| crystal | space group | case | theory | remark | substitutional energy [eV] |
|---|---|---|---|---|---|
| Na₂NiH₄ | I4/mmm | Pd atom occupying a Ni lattice site (Pd_Ni), 1 in 9 | r2SCAN | - | -0.29 |
| Y₃CuSiS₇ | P6₃ | Br atom occupying a S lattice site (Br_S) (site 2 of 3), 1 in 14 | r2SCAN+rVV10 | doubtful: it includes the strain energy of another functional's geometry | 1.79 |
| In₆AlPAs₆ | Imm2 | S atom occupying an As lattice site (S_As) (site 3 of 3), 1 in 12 | r2SCAN | - | 0.12 |
| ordered Sn₀.₄Ge₀.₂Si₀.₄ | P1̄ | Bi atom occupying a Sn lattice site (Bi_Sn) (next to 1 Ge, 2 Si and 1 Sn), 1 in 12 | PET-OMat-S (machine-learned potential) | - | 0.73 |
| HfPd | Cmcm | Pt atom occupying a Pd lattice site (Pt_Pd), 1 in 12 | r2SCAN | - | -1.13 |
| Ti₂PtNiGe₂ | P4̄m2 | As atom occupying a Ge lattice site (As_Ge), 1 in 8 | HSE06 | doubtful: it includes the strain energy of another functional's geometry | 0.12 |
| A15 Mo₃Sn | Pm3̄n | Ta atom occupying a Mo lattice site (Ta_Mo), 1 in 24 | r2SCAN | - | -0.44 |
| TiRu₄Al₃ | I4/mmm | Co atom occupying a Ru lattice site (Co_Ru), 1 in 16 | PBEsol | - | 0.12 |
| Mg₂VI₆ | P1̄ | Cl atom occupying an I lattice site (Cl_I) (next to 3 Mg), 1 in 24 | rVV10 | - | -0.85 |
| Pt3Al | Pm-3m | Be substituting for Al, 1 in 8 | PET-OMat-S (machine-learned potential) | - | 1.65 |
| Ba2LaTaO6 | R-3 | Fe substituting for Ta, 1 in 4 | HSE06 | doubtful: it includes the strain energy of another functional's geometry | 8.15 |
| ReSeTe | - | Sb atom occupying a Se lattice site (Sb_Se) (site 1 of 2) in a sheet, 1 in 12 | PBEsol | - | 1.47 |
| kesterite Cu2ZnGeS4 | I-4 | Pd substituting for Cu (site 1 of 2), 1 in 8 | optB86b-vdW | doubtful: it includes the strain energy of another functional's geometry | 1.09 |
| SrIn₂SnO₆ | R3 | Sb atom occupying a Sn lattice site (Sb_Sn), 1 in 4 | r2SCAN+D3(BJ) | - | 1.53 |
| In2SnBi2 | C2/m | Tl substituting for In (2-fold site), 1 in 12 | MACE-MPA-0 (machine-learned potential) | doubtful | -0.05 |
| In₃Ga₄P₅As₂ | R3m | Zn atom occupying a Ga lattice site (Zn_Ga) (site 3 of 4), 1 in 12 | MACE-MPA-0 (machine-learned potential) | - | 0.25 |
| Mo6SnSe8 | R-3 | As substituting for Sn, 1 in 4 | r2SCAN | - | 1.36 |
| TiAu₄ | C2/m | Ga atom occupying an Au lattice site (Ga_Au), 1 in 24 | PBEsol | - | 0.59 |
| Sb₂Se₂Te | R3m | Zr atom occupying a Sb lattice site (Zr_Sb) (next to 6 Se), 1 in 14 | rVV10 | - | -2.34 |
| ordered FeGa₀.₂₅Al₀.₇₅ | Pmmm | Os atom occupying a Fe lattice site (Os_Fe) (next to 8 Al), 1 in 16 | optB88-vdW | doubtful: it includes the strain energy of another functional's geometry | 0.02 |
| Ni₂In₃ | P3̄m1 | Cd atom occupying a Ni lattice site (Cd_Ni), 1 in 12 | SOGGA | - | 1.21 |
| TaW3Se6Te2 | P3m1 | As substituting for Te (next to 3 Ta), 1 in 6 | HSE06+D3(BJ) | - | 0.66 |
| CuZn₃InS₅ | P1 | Si atom occupying an In lattice site (Si_In) (site 1 of 2), 1 in 4 | BLYP | doubtful: it includes the strain energy of another functional's geometry | 1.65 |
| Cd₃HgZn₃Te₇ | R3m | Mg atom occupying a Zn lattice site (Mg_Zn) (site 1 of 3), 1 in 9 | HSE06 | doubtful: it includes the strain energy of another functional's geometry | -0.92 |